a 3-atom Ni cluster on bare TiN(100), lowest heaped or upright form
functional: r2SCAN+rVV10
shortest Ni-Ni distance within the cluster: 2.23 Å
shortest distance to a surface N atom: 1.80 Å
net Bader charge on the cluster: -0.40 e
net Hirshfeld spin moment on the cluster: 1.1 μB
adhesion energy against the free cluster frozen in this shape (positive if bound): 5.29 eV

Ni_6 on clean β-Si3N4(0001), lowest flat-lying form
functional: r2SCAN+rVV10
remark: the surface is metastable, as it has a lower form
shortest Ni-Ni distance within the cluster: 2.37 Å
shortest distance to a surface N atom: 1.86 Å
net Bader charge on the cluster: 1.68 e
net Hirshfeld spin moment on the cluster: 3.3 μB
adhesion energy against the free cluster frozen in this shape (positive if bound): 18.20 eV

a 6-atom Ni cluster on θ-TaN(0001), with a full layer of NH in the places of the next N, lowest flat-lying form
functional: DFT-PBEsol
remark: a lower flat form between the capping groups may have been missed; an idealized termination
shortest Ni-Ni distance within the cluster: 2.20 Å
shortest distance to a surface H atom: 2.13 Å
net Bader charge on the cluster: -0.25 e
net Hirshfeld spin moment on the cluster: 5.4 μB
adhesion energy against the free cluster frozen in this shape (positive if bound): 1.05 eV

Ni 3-atom cluster on α-cristobalite SiO2(101) with 4.9 F per square nanometre, lowest flat-lying form
functional: r2SCAN+rVV10
shortest Ni-Ni distance within the cluster: 2.22 Å
shortest distance to a surface F atom: 1.98 Å
net Bader charge on the cluster: 0.33 e
net Hirshfeld spin moment on the cluster: 2.1 μB
adhesion energy against the free cluster frozen in this shape (positive if bound): 1.52 eV

5-atom Ni nanocluster on ML h-BN, lowest heaped or upright form
functional: r2SCAN+rVV10
shortest Ni-Ni distance within the cluster: 2.24 Å
shortest distance to a surface N atom: 2.03 Å
net Bader charge on the cluster: 0.28 e
net Hirshfeld spin moment on the cluster: 4.2 μB
adhesion energy against the free cluster frozen in this shape (positive if bound): 2.10 eV

6-atom Ni cluster on CH3-terminated Si(111), with one CH3 per top-layer Si atom, lowest heaped or upright form
functional: r2SCAN+rVV10
remark: may include a change of the surface itself; an atom lies within the surface
shortest Ni-Ni distance within the cluster: 2.29 Å
shortest distance to a surface H atom: 1.68 Å
net Bader charge on the cluster: -1.52 e
net Hirshfeld spin moment on the cluster: 0.0 μB
adhesion energy against the free cluster frozen in this shape (positive if bound): 13.54 eV

W(110)-supported Ni5 cluster, lowest flat-lying form
functional: r2SCAN+rVV10
shortest Ni-Ni distance within the cluster: 2.56 Å
shortest distance to a surface W atom: 2.37 Å
net Bader charge on the cluster: -1.88 e
net Hirshfeld spin moment on the cluster: 0.0 μB
adhesion energy against the free cluster frozen in this shape (positive if bound): 18.55 eV